Calculated properties

At the r2SCAN+rVV10//rev-vdW-DF2 level, cyclohexa-1,3-diene on Rh(111) bearing 7.9 preadsorbed CO per square nanometre (1.01 nm² cell, chd: 1,3-cyclohexadiene) (remark: the same calculation in rev-vdW-DF2 missed its lab check on clean surfaces; the slab's lower magnetic state isn't used) shows an adsorption energy E_ads (negative = bound) of -2.35 eV and a ΔΔE_ads vs. clean surface (positive = weaker binding) of 0.46 eV.